{"compound": "hexagonal SbCu", "space_group": "P63/mmc", "method": "M06-SX", "DOS within ~0.2 eV of E_F [states/eV per atom]": 0.268, "average electron speed at the Fermi level [10⁵ m/s]": 10.41}